Calculated properties

According to DFT-PBEsol, randomly placed F atoms on Ru sites in RuAl (Pm-3m) (6.1 per 100 lattice sites, or 12% of the Ru sites) (remark: many defects may have changed form on relaxing; not fully relaxed) has a minimum F–F nearest-neighbor distance of 2.28 Å, a minimum F–Ru nearest-neighbor distance of 2.27 Å, a minimum F–Al nearest-neighbor distance of 1.75 Å, a minimum Ru–Ru nearest-neighbor distance of 2.58 Å, a minimum Ru–Al nearest-neighbor distance of 2.42 Å and a minimum Al–Al nearest-neighbor distance of 2.75 Å.
According to DFT-PBEsol, randomly distributed F interstitials in copper dialuminide (CuAl2) (I4/mcm, tetragonal) (N_defects/N_sites = 2.9/100) has a minimum F–F nearest-neighbor distance of 4.01 Å, a minimum F–Cu nearest-neighbor distance of 3.13 Å, a minimum F–Al nearest-neighbor distance of 1.78 Å, a minimum Cu–Cu nearest-neighbor distance of 2.41 Å, a minimum Cu–Al nearest-neighbor distance of 2.46 Å and a minimum Al–Al nearest-neighbor distance of 2.64 Å.